Simulation summary

Calculations on Ba4 Br4 Ge1(001) surface [C2/m] (film 10.0 angstroms in thickness) with HISS+SOC yield a conduction band minimum below the vacuum level of 2.15 eV.

Calculations on Fe1 Mn2(001) surface [C2/c] (film 3.9 angstroms in thickness) with r²SCAN yield a mean nearest-neighbor separation of 2.277 Å, a film thickness t from the outermost nuclear positions of 1.807 Å and a minimum interatomic distance of 2.272 Å.

Calculations on Bi on the Te site in As1 Te1 Y1 [Pnma] (1-in-8 replacement) with MS-B86bl (remark: doubtful: it includes the strain energy of another functional's geometry) yield a ΔE_sub of 1.67 eV.

Calculations on the neutral Cr vacancy in Cr1 Fe2 Ni9 [P4/mmm] (48-atom supercell, elemental reference states) with PET-OMat-S (machine-learned potential) yield an E_f of 1.28 eV.

With GGA-PBEsol, we obtain for the (110) surface of ErAu2In [Fm-3m] (4.9 Å film) a work function Φ of 3.58 eV.

With r2SCAN+rVV10, we obtain for Co on the Ga site in a sheet of Ga1 In1 S1 Te1 (1-in-9 replacement) (remark: doubtful: the moment doesn't fit the electron count, so bands are partly filled on this k-mesh) a net μ_spin per cell of 3 Bohr magnetons and a largest atomic spin magnetic moment of 2.388 Bohr magnetons.

With HSE, we obtain for In1 P1 Y2(11-20) surface [R-3m] (film 7.7 angstroms in thickness) a computed bandgap of 0.00 eV.

Calculations on the neutral Fe vacancy (site 1 of 2) in Fe3 La1 O9 Sr2 [P-3m1] (supercell of 45 atoms) with GGA-PBEsol yield a density of states N(E) averaged over approximately EF ± 0.4 eV of 0.258 states/eV per atom, a spin polarization near the Fermi level of -49.56 %, a net μ_spin per cell of 25.5 Bohr magnetons and a largest atomic spin magnetic moment of 2.950 Bohr magnetons.

With HISS, we obtain for a (101) film of PtTe (about 14 Å thick, with Se for the outermost Te) a computed min. direct gap of 1.592 eV.

With SCAN+rVV10, we obtain for a thin film exposing the (010) face of Ta1 W3 (≈9-Å-thick layer, film plane {110} in the underlying cubic frame) a density of states N(E) averaged over approximately EF ± 0.2 eV of 0.632 states/eV per atom.

With r²SCAN, we obtain for Ga1 Pt2 Zr2(010) surface [C2/c] (film 11.2 angstroms in thickness) a computed bandgap of 0.00 eV.

Calculations on a thin film exposing the (0001) face of Au1 Pt2 Sn4 (roughly 9 angstroms thick, using the ordered phase's crystallographic axes) with GGA-PBEsol yield a density of states N(E) averaged over approximately EF ± 0.2 eV of 0.614 states/eV per atom.

With DFT-LDA, we obtain for neutral antisite Ga on the Y sublattice in Ga3 Y1 [Pm-3m] (Y-rich environment, 32 atoms per supercell) (remark: doubtful: it includes the strain energy of another functional's geometry) an E_f of 4.28 eV.

Calculations on K1 S2 Ti1 [R3m] with r²SCAN yield a ΔEf of -1.58 eV/atom.

Calculations on P substituting for N (site 7 of 7) in V2W6CN7 [P3m1] (4.76% P) with r2SCAN+SOC yield a density of states N(E) averaged over approximately EF ± 0.4 eV of 0.428 states/eV per atom.

Calculations on I substituting for Se (site 1 of 4) in TaMoS2Se2 [P3m1] (1 in 12) with DFT-LDA yield a density of states N(E) averaged over approximately EF ± 0.4 eV of 0.461 states/eV per atom.

Calculations on the neutral Te vacancy (next to 2 Rh, 1 Ru and 1 Te) in Rh1 Ru1 Te4 [P2_1/c] (24-atom supercell, elemental reference states) with PET-OMat-S (machine-learned potential) yield an E_f of 2.00 eV.

With TM, we obtain for the (010) surface of Sc3BiS6 [P21/m] (3.8 Å film) a conduction band minimum below the vacuum level of 4.00 eV.

Calculations on B on the Si site (site 4 of 6) in Ge5 Si6 Sn1 [Pm] (1-in-24 replacement) with r²SCAN yield an a-axis length of 6.852 Å, a b lattice parameter of 3.945 Å, a cell parameter along the c axis of 9.702 Å, an average distance from the impurity site to the 4 nearest atoms of 2.102 Å and a ΔV/V (per-atom volumes) of -1.928 %.

With HSE, we obtain for Hf2 O8 Ti1 W1 [C2] a density of states N(E) averaged over approximately EF ± 0.4 eV of 0.061 states/eV per atom, a spin polarization near the Fermi level of 96.99 % and a largest atomic spin magnetic moment of 0.683 Bohr magnetons.

Calculations on Cd on the Cu site in Cu2 O2 Sr1 [I4_1/amd] (25% Cd-doped) with WC yield a computed largest spacing between adjacent energy levels near the Fermi level of 0.334 eV and a computed energy gap between occupied and unoccupied states of 0.000 eV. In the lab, undoped Cu2 O2 Sr1 (tetragonal, I41/amd) shows a band gap of 3.3 eV (direct).

Calculations on In on the Pd site in Fe2 Pd1 Rh1 [P4/mmm] (1-in-8 replacement) with HSE yield a density of states N(E) averaged over approximately EF ± 0.4 eV of 0.353 states/eV per atom, a net μ_spin per cell of 0.001 Bohr magnetons and a largest atomic spin magnetic moment of 3.589 Bohr magnetons.

Calculations on the (100) surface of Ti3MoGa2 [Cmmm] (4.3 Å film) with SG4 yield a work function Φ of 3.80 eV.

Calculations on N3 Ti1 V1 Zr1 [P3m1] with r²SCAN yield an a-axis length of 3.067 Å and a cell parameter along the c axis of 7.422 Å.